Calculated properties

Compound, Space group, Theory, Film extinction coefficient at 248 nm, Thin-film refractive index (n) at λ = 248 nm
laitakarite (Bi4Se2S), -, "r2SCAN+D4, with independent particles", 2.65, 0.96
Fe13Pt3, #221, "r2SCAN, with independent particles", 2.16, 1.37
Ca2FeCrO5, #62, "r2SCAN+U with the gap of HSE06, with independent particles", 0.36, 2.50
ZnMn2S4, #227, "r2SCAN, with independent particles", 1.40, 2.12